Task: estimate the r2SCAN+rVV10 result for the reaction [C6H6N]* + MoO2Cl2 → Cl* + [C6H6N]MoO2Cl at a full inhibitor layer of aniline (bound by aniline + OH* → C6H6N* + H2O; 3.9 per nm²), less one molecule per cell, on amorphous Ta2O5 with 4.7 OH per nm² (1.27 nm² cell) (remark: one patch of a glass that a learned potential made; the slab has a lower form).
Answer: Bader atomic charge of the Ta atom taking part in the reaction, at the transition state 2.92 e, Bader atomic charge of the N atom taking part in the reaction, at the transition state -1.32 e, Bader atomic charge of the Mo atom taking part in the reaction, at the transition state 2.48 e and Bader atomic charge of the Cl atom taking part in the reaction, at the transition state -0.57 e